Calculated properties

| formula | space group | case | method | remark | result |
|---|---|---|---|---|---|
| monoclinic HfO2 | P21/c | C on O's site next to In on Hf's site | r²SCAN | - | metastable (4+/3+) defect level above the top of the valence band 1.03 eV; metastable (+/0) defect level above the top of the valence band 2.36 eV; metastable (0/-) defect level above the top of the valence band 2.50 eV; metastable (-/2-) defect level above the top of the valence band 2.42 eV; metastable (2-/3-) defect level above the top of the valence band 2.54 eV |
| wurtzite GaN | - | F_i–Ge_Ga pair | HSE | - | metastable (2+/+) defect level above the top of the valence band 0.24 eV; metastable (2+/+) defect level below the bottom of the conduction band 2.96 eV; metastable (+/0) defect level above the top of the valence band 0.18 eV; metastable (+/0) defect level below the bottom of the conduction band 3.01 eV |
| alpha-Al2O3 | R-3c | C on Al's site next to interstitial H | r²SCAN | C_Al–H_i(+2) may not be converged | metastable (2+/+) defect level above the top of the valence band 3.54 eV |
| monoclinic ZrO2 | P21/c | F on O's site next to Sr on Zr's site | HSE | the host may rearrange around F_O–Sr_Zr(+1) | metastable (+/0) defect level above the top of the valence band 1.30 eV; metastable (+/0) defect level below the bottom of the conduction band 3.91 eV |
| hexagonal La2O3 | P-3m1 | Hf_La–Ge_La pair | r²SCAN | the host may rearrange around Ge_La–Hf_La(-2) | metastable (-/2-) defect level above the top of the valence band 3.49 eV |
| beta-Ga2O3 | C2/m | Li on Ga's site next to N on O's site | r²SCAN | Li_Ga–N_O(+5) has rearranged away from the named sites; the host may rearrange around Li_Ga–N_O(+5); Li_Ga–N_O(+5) may not be converged | metastable (5+/4+) defect level above the top of the valence band 0.06 eV |
| alpha-quartz SiO2 | P3_221 | Li_i–S_O pair | HSE | S_O–Li_i(+1) is lower with its parts further apart; the host may rearrange around S_O–Li_i(0) | metastable (+/0) defect level above the top of the valence band 6.86 eV; metastable (+/0) defect level below the bottom of the conduction band 0.92 eV |
| MgO | Fm-3m | vacancy of O next to interstitial H | HSE | - | metastable (3+/2+) defect level above the top of the valence band 2.21 eV; metastable (3+/2+) defect level below the bottom of the conduction band 4.33 eV |
| rutile TiO2 | P42/mnm | Nb on Ti's site next to a vacancy of Ti | r²SCAN | sensitive to the host's soft mode; the host may rearrange around Nb_Ti–v_Ti(+1); the host may rearrange around Nb_Ti–v_Ti(0) | metastable (+/0) defect level above the top of the valence band 0.58 eV |